Relaxed structures from a DFT study of the ligand transfer F* + BCl3 → Cl* + BFCl2, which hands Cl to the added Zr atom (originally bonded to 6 F) on β-ZrF4(100) with one added ZrF4 unit

They can include metastable forms and reference structures, such as a clean host or a free molecule. Learned potentials proposed many of the starting structures, and made any amorphous part.

A slab (BCl3F132Zr33), relaxed in r2SCAN+rVV10 with the first 54 atoms held:
169
Lattice="12.5928 0 0 3.1541 12.1914 0 0 0 30" pbc="T T F"
F 8.293 0.229 6.013
F 3.203 1.425 6
F 3.574 6.325 6.014
F 11.076 7.521 6
F 10.513 4.226 6.604
F 6.764 6.041 6.618
F 5.794 10.322 6.604
F 14.638 12.137 6.617
F 1.495 4.386 6.896
F 9.369 10.482 6.896
F 5.878 0.895 7.079
F 13.751 6.991 7.079
F 4.005 3.724 7.285
F 11.879 9.819 7.285
Zr 4.113 1.719 7.613
Zr 2.83 5.574 7.57
Zr 11.987 7.815 7.613
Zr 10.704 11.67 7.57
F 10.845 2.102 8.087
F 6.126 8.197 8.088
F 8.74 5.354 8.188
F 4.021 11.45 8.188
F 11.486 5.972 8.32
F 6.767 12.068 8.32
F 4.787 5.819 8.4
F 12.66 11.915 8.4
Zr 11.532 0.152 8.48
Zr 10.416 4.125 8.471
Zr 6.812 6.248 8.48
Zr 5.697 10.221 8.471
F 7.436 0.999 9.049
F 2.662 2.151 9
F 2.717 7.094 9.049
F 10.536 8.247 9.001
F 0.376 1.393 9.327
F 5.309 2.244 9.284
F 8.855 3.015 9.265
F 12.305 3.808 9.312
F 6.688 4.335 9.289
F 8.249 7.488 9.327
F 13.182 8.34 9.285
F 4.135 9.111 9.265
F 7.586 9.904 9.312
F 14.561 10.431 9.289
F 2.225 4.56 9.396
F 10.1 10.656 9.396
F 10.72 0.757 10.428
Zr 7.088 2.545 10.386
Zr 1.327 2.974 10.4
F 10.132 5.055 10.414
F 6.001 6.853 10.428
Zr 2.369 8.641 10.386
Zr 9.201 9.069 10.4
F 5.413 11.15 10.414
F 14.053 7.056 11.426
F 11.032 9.438 11.395
F 6.185 0.981 11.453
F 1.844 1.196 11.455
F 8.638 1.622 11.487
F 3.1 3.366 11.492
F 8.039 4.024 11.467
F 9.712 7.304 11.457
F 3.922 7.736 11.509
F 7.547 8.557 11.55
F 3.324 10.137 11.475
F 8.677 10.729 11.546
F 12.29 2.455 11.566
F 5.621 3.497 11.556
F 13.41 4.636 11.556
F 13.521 9.577 11.576
F 12.232 0.096 12.345
Zr 9.381 5.383 12.332
F 7.49 6.167 12.297
Zr 10.61 1.465 12.367
F 10.302 3.481 12.366
Zr 5.889 7.559 12.368
F 5.585 9.597 12.421
Zr 4.673 11.488 12.351
F 5.089 5.703 12.82
F 11.388 5.682 12.776
F 6.682 11.816 12.766
F 13.008 11.779 12.782
F 10.601 11.351 12.969
Zr 12.142 9.924 13.114
F 4.628 1.797 13.204
Zr 4.302 3.81 13.178
F 2.686 5.187 13.213
Zr 13.393 5.993 13.171
F 12.435 7.893 13.193
Zr 8.699 12.096 13.174
F 2.216 7.461 13.822
F 10.394 9.038 13.799
F 9.35 6.714 13.95
F 1.5 0.609 13.992
F 9.294 1.798 13.975
F 2.613 2.804 13.97
F 13.05 4.025 14.035
F 8.663 4.322 14.014
F 7.142 7.885 14.02
F 4.638 7.953 14.046
F 8.346 10.222 14.04
F 6.917 1.23 14.061
F 11.802 1.833 14.086
F 6.265 3.633 14.056
F 3.868 10.406 14.067
F 13.969 9.765 14.153
Zr 0.977 2.311 15.133
F 4.179 4.436 15.132
F 12.889 6.256 15.11
Zr 8.888 8.404 15.081
Zr 3.043 8.799 15.107
F 11.84 10.834 15.074
F 4.92 0.233 15.167
Zr 7.853 2.755 15.153
F 10.775 7.674 15.765
F 9.62 3.123 16.149
F 3.515 6.91 16.062
F 7.252 9.187 16.117
F 8.271 0.918 16.249
F 2.679 1.437 16.207
F 1.916 3.812 16.242
F 14.03 8.207 16.234
F 0.236 0.688 16.253
F 6.135 2.303 16.328
F 9.703 9.956 16.265
F 7.502 4.394 16.423
F 15.033 10.435 16.412
F 12.16 3.069 16.482
F 8.362 6.958 16.461
F 4.608 9.158 16.485
Zr 11.181 11.181 17.009
Zr 4.549 1.197 17.067
Zr 3.35 5.114 17.053
F 5.43 5.493 17.132
Zr 12.364 7.234 17.122
F 12.154 9.413 17.106
F 11.443 5.417 17.227
F 6.844 11.487 17.218
F 14.07 5.929 17.366
F 4.062 3.178 17.477
F 9.453 12.19 17.49
F 13.069 11.768 17.668
Zr 6.108 9.697 17.847
Zr 15.161 11.813 17.896
Zr 10.722 3.513 17.989
Zr 7.316 5.814 17.973
F 6.241 7.623 17.992
F 4.502 11.202 18.027
F 9.196 4.958 18.236
F 10.539 7.733 18.18
F 11.723 1.517 18.447
F 8.071 9.553 18.487
F 9.326 2.399 18.68
F 4.386 1.075 18.937
F 3.517 5.385 18.903
F 12.983 7.645 18.858
F 10.652 10.353 18.88
F 6.706 4.774 19.404
F 8.288 7.119 19.387
F 11.756 4 19.485
F 14.921 10.955 19.546
F 5.657 9.565 19.666
Zr 9.585 8.703 19.756
F 10.744 7.737 20.89
Cl 8.638 9.968 21.487
Cl 9.227 4.853 21.621
Cl 12.086 5.171 22.62
B 10.42 5.657 22.626
F 10.015 6.604 23.433

A slab (ClF131Zr33), relaxed in r2SCAN+rVV10 with the first 54 atoms held:
165
Lattice="12.5928 0 0 3.1541 12.1914 0 0 0 30" pbc="T T F"
F 8.293 0.229 6.013
F 3.203 1.425 6
F 3.574 6.325 6.014
F 11.076 7.521 6
F 10.513 4.226 6.604
F 6.764 6.041 6.618
F 5.794 10.322 6.604
F 14.638 12.137 6.618
F 1.495 4.386 6.896
F 9.369 10.482 6.896
F 5.878 0.895 7.079
F 13.751 6.991 7.079
F 4.005 3.724 7.285
F 11.879 9.819 7.285
Zr 4.113 1.719 7.613
Zr 2.83 5.574 7.57
Zr 11.987 7.815 7.613
Zr 10.704 11.67 7.57
F 10.845 2.102 8.087
F 6.126 8.197 8.088
F 8.74 5.354 8.188
F 4.021 11.45 8.188
F 11.486 5.972 8.32
F 6.767 12.068 8.32
F 4.787 5.819 8.4
F 12.66 11.915 8.4
Zr 11.532 0.152 8.48
Zr 10.416 4.125 8.471
Zr 6.812 6.248 8.48
Zr 5.697 10.221 8.471
F 7.436 0.999 9.049
F 2.662 2.151 9
F 2.717 7.094 9.049
F 10.536 8.247 9.001
F 0.376 1.393 9.327
F 5.309 2.244 9.284
F 8.855 3.015 9.265
F 12.305 3.808 9.312
F 6.688 4.335 9.289
F 8.249 7.488 9.327
F 13.182 8.34 9.285
F 4.135 9.111 9.265
F 7.586 9.904 9.312
F 14.561 10.431 9.289
F 2.225 4.56 9.396
F 10.1 10.656 9.396
F 10.72 0.757 10.428
Zr 7.088 2.545 10.386
Zr 1.327 2.974 10.4
F 10.132 5.055 10.414
F 6.001 6.853 10.428
Zr 2.369 8.641 10.386
Zr 9.201 9.069 10.4
F 5.413 11.15 10.414
F 14.053 7.056 11.426
F 11.031 9.437 11.398
F 6.187 0.981 11.454
F 1.844 1.196 11.456
F 8.639 1.622 11.486
F 3.099 3.366 11.492
F 8.039 4.024 11.466
F 9.711 7.304 11.458
F 3.922 7.736 11.508
F 7.547 8.557 11.549
F 3.324 10.138 11.475
F 8.677 10.73 11.545
F 12.29 2.455 11.566
F 5.621 3.498 11.555
F 13.411 4.636 11.556
F 13.52 9.577 11.576
F 12.232 0.097 12.347
Zr 9.381 5.383 12.332
F 7.49 6.168 12.294
Zr 10.609 1.465 12.366
F 10.303 3.482 12.367
Zr 5.889 7.559 12.368
F 5.585 9.597 12.42
Zr 4.673 11.488 12.351
F 5.089 5.703 12.82
F 11.389 5.683 12.775
F 6.681 11.815 12.768
F 13.008 11.779 12.782
F 10.601 11.349 12.97
Zr 12.143 9.924 13.116
F 4.628 1.796 13.2
Zr 4.302 3.81 13.176
F 2.685 5.187 13.214
Zr 13.393 5.994 13.172
F 12.436 7.893 13.195
Zr 8.698 12.096 13.173
F 2.216 7.462 13.822
F 10.399 9.037 13.807
F 1.5 0.61 13.992
F 9.292 1.798 13.973
F 2.615 2.803 13.97
F 13.05 4.024 14.034
F 8.658 4.324 14.01
F 9.351 6.714 13.951
F 7.144 7.882 14.018
F 4.638 7.954 14.046
F 8.348 10.22 14.039
F 6.915 1.227 14.062
F 11.8 1.835 14.087
F 6.265 3.63 14.053
F 3.87 10.407 14.07
F 13.97 9.767 14.154
Zr 0.978 2.312 15.131
F 4.183 4.435 15.131
F 12.886 6.253 15.111
Zr 8.888 8.402 15.083
Zr 3.043 8.798 15.109
F 11.843 10.837 15.075
F 4.914 0.234 15.164
Zr 7.853 2.756 15.152
F 10.772 7.666 15.772
F 9.626 3.14 16.131
F 3.513 6.909 16.058
F 7.247 9.182 16.111
F 0.229 0.689 16.25
F 8.274 0.922 16.248
F 2.675 1.437 16.211
F 1.92 3.813 16.238
F 14.027 8.205 16.231
F 6.131 2.303 16.323
F 9.703 9.957 16.264
F 7.501 4.39 16.425
F 15.036 10.43 16.419
F 12.167 3.07 16.489
F 8.363 6.957 16.465
F 4.609 9.151 16.489
Zr 11.182 11.182 17.009
Zr 4.548 1.197 17.065
Zr 3.355 5.115 17.052
F 5.433 5.5 17.122
Zr 12.363 7.23 17.126
F 12.149 9.412 17.107
F 6.849 11.486 17.216
F 11.453 5.407 17.254
F 14.073 5.925 17.367
F 6.299 0.001 17.485
F 4.063 3.18 17.478
F 13.075 11.764 17.667
Zr 6.112 9.696 17.847
Zr 15.166 11.817 17.895
Zr 10.712 3.497 17.983
Zr 7.315 5.811 17.976
F 6.25 7.621 18.007
F 4.506 11.208 18.017
F 9.186 4.939 18.246
F 10.543 7.724 18.19
F 11.735 1.525 18.453
F 8.072 9.541 18.474
F 9.308 2.36 18.622
F 4.385 1.076 18.934
F 3.527 5.401 18.9
F 12.997 7.652 18.853
F 10.645 10.358 18.879
F 6.686 4.771 19.399
F 8.307 7.099 19.408
F 11.621 3.995 19.556
F 14.94 10.983 19.559
F 5.646 9.567 19.662
Zr 9.591 8.704 19.766
F 10.795 7.835 20.909
Cl 8.575 9.965 21.466
